Compound	Symmetry	System	Method	Remark	Result
In3AlAs4	P-43m	Ir on Al's site, an ordered alloy	DD-RSH-CAM	-	closest iridium–arsenic distance, charge state +2 2.36 Å; off-centre displacement of the Ir atom at charge +2 0.01 Å; closest iridium–arsenic distance, charge state +1 2.38 Å; off-centre displacement of the Ir atom at charge +1 0.09 Å; closest iridium–arsenic distance, charge state -1 2.43 Å; off-centre displacement of the Ir atom at charge -1 0.01 Å
Cu	Fm-3m	cleavage through a sheet of La on Cu sites in the (100) plane, 3.92 La per nm² or 1 per 4 primitive cells of the plane, neutral cell, cut between atomic planes 1.79 Å apart	PBEsol on rescaled r2SCAN geometries	not checked against measurements	change in the work of rigid separation from the pure host value, per lanthanum atom -1.41 eV; σ_max of the rigid traction–separation curve (estimated at the r²SCAN peak position) 17.5 GPa; relative change in cohesive strength vs. the pure crystal (estimated at the r2SCAN peak-stress separation) -29.6 %
amorphous Ga-Zn oxide (Ga:Zn = 1:1)	-	O atom (neighbours Ga at 1.83 Å (which has 4 O), Ga at 1.90 Å (4 O), Zn at 1.98 Å (4 O); 3.75 Å from the defect) at an O vacancy (charge 0; the missing O was bonded to 2 Ga and 2 Zn; nearest metals Ga at 1.2 Å, Ga at 1.6 Å, Zn at 2.4 Å, Zn at 2.4 Å and Zn at 3.4 Å), 1 eV broadening, energy scale calibrated to ZnO's measured peak	r2SCAN with half a core hole	not checked against measurements; a learned potential made the glass	O K-edge XAS peak cross-section (1st of 4 peaks) 0.99 Mb; oxygen K-edge photoabsorption cross section at peak 2 of 4 1.26 Mb; photoabsorption cross-section σ at the 3rd of 4 O K-edge peaks 0.53 Mb; σ_abs at the 4th of 4 O K-edge maxima 0.48 Mb
oxygen vacancy in amorphous In–Ga–Zn–O (In:Ga:Zn = 1:1:4)	-	number of atoms: 156, sample index: 4	HSE06	a learned potential made the glass; not checked against measurements; corrected for the glass's own relaxation	minimax barrier for long-range diffusion starting at the lowest-energy site, charge state +2 1.46 eV
elementary step HCOOH* → HCOO* + H* on the Ir(111) surface precovered by 2.5 Me-amd nm⁻²	-	1.61 nm² cell, Me-amd: N,N'-dimethylacetamidinate	rev-vdW-DF2	the barrier may be too high, as the path starts above the reactants' lowest state	d(O–H) at the transition state for the bond being cleaved 1.26 Å; imaginary frequency of the transition state (magnitude, rigid slab) 923 cm^-1; Bader charge on the adsorbate in the transition state (net) -0.24 e; ZPE correction to E_a,fwd -0.15 eV
a-InGaZnO (In:Ga:Zn = 2:1:2)	-	O atom (of a hydroxyl; neighbours Zn at 1.96 Å (which has 4 O), Zn at 2.01 Å (4 O), In at 2.28 Å (6 O); H at 0.981 Å; 0.98 Å from the defect) at interstitial H (charge +1; as a hydroxyl; nearest metals Zn at 2.5 Å, Zn at 2.5 Å, Ga at 2.5 Å, In at 2.7 Å and In at 3.2 Å)	LAK ΔSCF on r2SCAN geometries	a learned potential made the glass; without the cell's charged background, about 0.2 eV higher per unit of positive charge	ΔBE(O 1s) relative to the O mean in the defect-free film 2.01 eV
bare (0001) surface of α-Al₂O₃	-	band of the symmetric N-C stretch of CH3 bonded to N (mixed with the rock of CH3 bonded to N; the higher in wavenumber of 2 such; one mode per cell) at the reacting site after the step SiMe2(NMe2)2 → SiMe2(NMe2)* + NMe2*, cell area 1.4 nm²	r2SCAN+rVV10	such values missed their lab check in r2SCAN+rVV10; other bonds also changed, which the equation doesn't show; the product may have lower forms	wave number (harmonic) 1001 cm^-1; harmonic vibrational frequency upon H-to-D isotopic substitution 854 cm^-1
gas-phase dissociative ionization e⁻ + BMe2(tBu) → BMe2 + tBu⁺ + 2 e⁻	-	-	PBE0-D3(BJ)//ωB97X-D3(BJ)	not checked against measurements	thermochemical reaction threshold ΔE(0 K) 10.48 eV